DFT results

r2SCAN+rVV10 gives Sc2ZrTe4 (space group C2/m) (partner: MgO(001), face: (1 0 0)) a W_adh with MgO(001) (DFT, r²SCAN+rVV10) of 0.21 J m-2 and a ratio of work of adhesion to work of cohesion for the interface with MgO(001) (DFT, r2SCAN+rVV10) of 0.10.
r2SCAN+rVV10 with HSE06 band edges predicts that an orthorhombic BaCl2(001)/trigonal SiO2(10-10) stack has a valence-band offset (BaCl2 minus SiO2) of 1.06 eV and a conduction-band offset (BaCl2 minus SiO2) of -0.558 eV.
r2SCAN+rVV10 with HSE06 band edges gives a cubic GeTe(111)/trigonal CaZn2As2(0001) stack a valence-band offset (GeTe minus CaZn2As2) of -0.194 eV and a conduction-band offset (GeTe minus CaZn2As2) of -1.13 eV.
r2SCAN meta-GGA predicts that hexagonal Ni2ZrGe (space group P6_3/mmc) (remark: the magnetic order is undecided) has a maximum atomic magnetic moment μ_max of 0.12 μ_B, a J_s of 0.05 T, an absolute spin polarisation at the Fermi level of 34 % and a lowest energy among non-FM spin configurations, referenced to FM of 1 meV per magnetic atom.
r2SCAN+rVV10 with HSE06 band edges predicts that WTeSe/SnSe2 bilayer (remark: this method failed a lab check: barrier for holes) has a valence-band offset (SnSe2 minus WTeSe) of -0.996 eV.
r2SCAN+rVV10 predicts that the fcc Ag(111)/spinel MgSc2S4(110) interface has a shortest distance across the interface of 2.49 Å and a dipole potential step across the interface of -0.0889 eV.
r2SCAN+rVV10 gives the rhombohedral LaAlO3(10-14)/cubic K2O(110) interface, coincidence cell 2 a work of separation of 0.997 J m-2, a shortest distance across the interface of 2.20 Å and a dipole potential step across the interface of 2.43 eV.
r2SCAN+rVV10 predicts that the orthorhombic BiInO3(010)/tetragonal CuInSe2(110) interface has a work of separation of 1.07 J m-2, a shortest distance across the interface of 2.04 Å and a dipole potential step across the interface of -0.861 eV.
r2SCAN+rVV10 predicts that the pyroxene-type BiGaO3(100)/orthorhombic Ba2ZnSb2(010) interface has a work of separation of 1.22 J m-2, a shortest distance across the interface of 2.51 Å and a dipole potential step across the interface of 0.751 eV.
r2SCAN+rVV10 predicts that the A-type Nd2O3(0001)/hexagonal MoS2(0001) interface has a work of separation of 0.348 J m-2, a shortest distance across the interface of 3.08 Å and a dipole potential step across the interface of -0.0478 eV.
r2SCAN+rVV10 predicts that the cubic SiGe(110)/orthorhombic Rb2P3(001) interface has a work of separation of 0.420 J m-2, a shortest distance across the interface of 3.41 Å and a dipole potential step across the interface of 3.68 eV.
r2SCAN+rVV10 predicts that the tetragonal MgF2(100)/PbFCl-type LaSF(001) interface, coincidence cell 2 has a work of separation of 0.607 J m-2, a shortest distance across the interface of 2.26 Å and a dipole potential step across the interface of 0.216 eV.